DFT results

WC run on BaAu2O4 (I41/a), +1.2% uniaxial strain along [001] finished: energy relative to the unstrained cell = 1.063 meV/atom, uniaxial stress, positive in tension = 1.906 GPa
HISS run on ZrRu2Sn (Fm-3m), +1% biaxial strain in the (001) plane, other dimensions held finished: energy relative to the unstrained cell = 5.480 meV/atom, mean in-plane stress, positive in tension = 5.253 GPa
MACE-MPA-0 (machine-learned potential) run on A15 Fe (Pm-3n), +1.2% biaxial strain in the (001) plane finished: energy relative to the unstrained cell = 3.313 meV/atom, mean in-plane stress, positive in tension = 3.768 GPa
MACE-MPA-0 (machine-learned potential) run on La2PdZnAs2O2 (P-4m2), +1.6% uniaxial strain along [100] finished: energy relative to the unstrained cell = 1.430 meV/atom, uniaxial stress, positive in tension = 1.565 GPa
CHGNet 0.3.0 (machine-learned potential) run on B20 PtAl, (111) plane strained biaxially by -0.8% finished: energy relative to the unstrained cell = 0.795 meV/atom, mean in-plane stress, positive in tension = -1.119 GPa
r²SCAN run on monoclinic ordered Mg0.25Zn0.75S0.5Te0.5 (C2), under uniaxial strain of +1.6% in the [100] direction, other dimensions fixed finished: energy relative to the unstrained cell = 1.743 meV/atom, uniaxial stress, positive in tension = 1.399 GPa
r²SCAN run on trigonal Cl1 O6 Pt1 Rb1 (P312), +1% uniaxial deformation along [0001] finished: energy relative to the unstrained cell = 0.302 meV/atom, uniaxial stress, positive in tension = 0.644 GPa
MS2 run on AlVO4 (F-43m), +2% biaxial strain in the (001) plane, other dimensions held finished: energy relative to the unstrained cell = 10.57 meV/atom, mean in-plane stress, positive in tension = 3.887 GPa
PET-OMat-S (machine-learned potential) run on Ruddlesden-Popper Sr3Fe2O6, +4.5% shear deformation between [001] and [110] (remark: not the ground state) finished: energy relative to the unstrained cell = 4.791 meV/atom, shear stress = 2.382 GPa
r²SCAN run on CdSb-type zinc monoarsenide, -0.8% uniaxial deformation along [010] finished: energy relative to the unstrained cell = 0.473 meV/atom, uniaxial stress, positive in tension = -0.994 GPa
optB88-vdW run on scheelite-type BaWO4 (I41/a), -1% biaxial strain in the (001) plane finished: energy relative to the unstrained cell = 1.266 meV/atom, mean in-plane stress, positive in tension = -1.216 GPa
r²SCAN run on trigonal Al1 B1 N1 P1 (P3m1), (0001) plane strained biaxially by -1.5% finished: energy relative to the unstrained cell = 7.909 meV/atom, mean in-plane stress, positive in tension = -7.371 GPa
MACE-MPA-0 (machine-learned potential) run on monoclinic Ba2 La1 O6 Zr1 (C2/m), -0.8% uniaxial deformation along [010] finished: energy relative to the unstrained cell = 0.352 meV/atom, uniaxial stress, positive in tension = -0.812 GPa
vdW-DF-C09 run on cubic ordered RbMg0.5Cd0.5F3 (Fm-3m), (001) plane strained biaxially by +2.25% finished: energy relative to the unstrained cell = 6.668 meV/atom, mean in-plane stress, positive in tension = 3.027 GPa
r²SCAN run on hexagonal Br1 Cd1 H1 O1 (P63mc), (0001) plane strained biaxially by +1.5% finished: energy relative to the unstrained cell = 2.261 meV/atom, mean in-plane stress, positive in tension = 1.445 GPa
HSE06 run on cubic Al1 Fe1 Mn1 W1 (F-43m), +2% biaxial strain parallel to (001), zero out-of-plane strain finished: energy relative to the unstrained cell = 19.13 meV/atom, mean in-plane stress, positive in tension = 12.05 GPa